DFT results

According to LAK on r2SCAN geometries, BAs (F-43m) at 6.25% Zn occupancy of the B site (2.3×10²¹ Zn atoms per cm³) (periodic array of neutral dopants, at the undoped r2SCAN lattice, no spin-orbit coupling) (remark: not checked against measurements) has a hole–dopant scattering potential (rms matrix element × cell volume) for states 0.93 Å⁻¹ apart and 0.52 eV from the band edge of 140 eV Å³.
At the TASK on r2SCAN geometries level, BP (F-43m) with Si on 1.56% of the P sites (6.7×10²⁰ cm⁻³) (periodic array of neutral dopants, at the undoped r2SCAN lattice, no spin-orbit coupling) (remark: not checked against measurements) shows a hole–dopant scattering potential (rms matrix element × cell volume) for states 0.60 Å⁻¹ apart and 0.33 eV from the band edge of 29 eV Å³.
At the DFT-r2SCAN level, InAlP₂ (P-4m2) with Ge replacing 6.25% of the P atoms, i.e. 1.4×10²¹ Ge atoms per cm³ (ordered alloy, periodic array of neutral dopants, at the undoped r2SCAN lattice, no spin-orbit coupling) (remark: not checked against measurements) shows a hole–dopant scattering potential (rms matrix element × cell volume) for states 0.78 Å⁻¹ apart and 0.21 eV from the band edge of 200 eV Å³.
According to DFT-r2SCAN, C-doped AlP (F-43m, 7.6×10²⁰ cm⁻³, 3.12% of P sites substituted) (periodic array of neutral dopants, at the undoped r2SCAN lattice, no spin-orbit coupling) (remark: not checked against measurements) has a hole–dopant scattering potential (rms matrix element × cell volume) for states 0.57 Å⁻¹ apart and 0.15 eV from the band edge of 34 eV Å³.
At the DFT-r2SCAN level, GaSb (F-43m) at 6.25% Zn occupancy of the Ga site (1.1×10²¹ Zn atoms per cm³) (periodic array of neutral dopants, at the undoped r2SCAN+rVV10 lattice, no spin-orbit coupling) (remark: not checked against measurements) shows a hole–dopant scattering potential (rms matrix element × cell volume) for states 0.73 Å⁻¹ apart and 0.32 eV from the band edge of 64 eV Å³.
At the TASK on r2SCAN geometries level, GaAlAs₂:Mg (P-4m2, 12.5% of Al sites, [Mg] = 1.4×10²¹ cm⁻³) (ordered alloy, periodic array of neutral dopants, at the undoped r2SCAN lattice, no spin-orbit coupling) (remark: not checked against measurements) shows a hole–dopant scattering potential (rms matrix element × cell volume) for states 0.78 Å⁻¹ apart and 0.23 eV from the band edge of 68 eV Å³.
At the DFT-r2SCAN level, C-doped AlSb (F-43m, 2.7×10²⁰ cm⁻³, 1.56% of Sb sites substituted) (periodic array of neutral dopants, at the undoped r2SCAN+rVV10 lattice, no spin-orbit coupling) (remark: not checked against measurements) shows a hole–dopant scattering potential (rms matrix element × cell volume) for states 0.44 Å⁻¹ apart and 0.16 eV from the band edge of 13 eV Å³.
At the DFT-r2SCAN level, germanium (space group Fd-3m) substitutionally doped with beryllium to 3.4×10²⁰ atoms/cm³ (0.781 atomic percent) (periodic array of neutral dopants, at the undoped r2SCAN lattice, no spin-orbit coupling, conduction band edge taken at L) (remark: not checked against measurements) shows a hole–dopant scattering potential (rms matrix element × cell volume) for states 0.48 Å⁻¹ apart and 0.28 eV from the band edge of 71 eV Å³.
At the LAK on r2SCAN geometries level, BAs (F-43m) with Be on 6.25% of the B sites (2.3×10²¹ cm⁻³) (periodic array of neutral dopants, at the undoped r2SCAN lattice, no spin-orbit coupling) (remark: not checked against measurements) shows a hole–dopant scattering potential (rms matrix element × cell volume) for states 0.93 Å⁻¹ apart and 0.52 eV from the band edge of 79 eV Å³.